| Formula | Symmetry | Case | Theory | Remark | Substitution energy [eV] |
|---|---|---|---|---|---|
| Ga2SeS | P3m1 | Ge substituting for Ga (site 4 of 4), 1 in 16 | PET-OMat-S+D3(BJ) (machine-learned potential) | - | 1.28 |
| trigonal MoWSeTe₃ | No. 156 | Bi-for-Te substitution (site 3 of 3), 1 in 12 | PET-OMat-S (machine-learned potential) | doubtful: it includes the strain energy of another functional's geometry | 1.29 |
| tetragonal CuAlTe₂ (copper aluminum telluride) | No. 122 | Mg-for-Al substitution, 1 in 8 | PBEsol | - | -0.25 |
| rhombohedral Ti₈C₅ | No. 166 | Se-for-C substitution (site 3 of 3), 1 in 10 | LAK | doubtful: it includes the strain energy of another functional's geometry | 0.80 |
| Ge2Si3 | C2/m | Ga substituting for Si (next to 4 Ge), 1 in 18 | LDA | doubtful | 0.18 |
| LaRuSi | P4/nmm | Sb substituting for Si, 1 in 8 | PBEsol | doubtful: it includes the strain energy of another functional's geometry | 0.46 |
| V2CN | P4/mmm | B substituting for C, 1 in 8 | PBE | - | 0.12 |
| NaMgBO3 | C2/c | Ge substituting for B, 1 in 6 | PBE+D3 | doubtful: it includes the strain energy of another functional's geometry | 4.48 |
| tetragonal strontium hafnium oxide | - | La-for-Sr substitution, 1 in 6 | rSCAN | doubtful: it includes the strain energy of another functional's geometry | 1.14 |
| Cd2SSe | P4/nmm | Cl substituting for S, 1 in 8 | r2SCAN+rVV10 | - | -0.71 |
| trigonal ZrHfS₄ | No. 164 | As-for-S substitution (next to 3 Hf), under +1.5% of biaxial strain in the (0001) plane, 1 in 16 | PBE+D3(BJ) | - | 2.86 |
| Sr2Pd2In | P-1 | Hg substituting for In, 1 in 6 | PBEsol | - | 0.18 |
| γ-indium(II) selenide | - | Zn-for-In substitution (site 1 of 2), 1 in 14 | PBE+D3 | doubtful: it includes the strain energy of another functional's geometry | 0.47 |
| Sn2SiGe3 | P3m1 | Bi substituting for Sn (next to 3 Ge and 1 Sn), 1 in 12 | RPBE | doubtful: it includes the strain energy of another functional's geometry | 0.69 |
| Pt8In2As | P4/mmm | Pb substituting for In, 1 in 8 | r²SCAN | - | 1.29 |
| trigonal TiSiC₂ | No. 156 | B-for-Si substitution (site 2 of 3), 1 in 9 | PBEsol | - | 2.88 |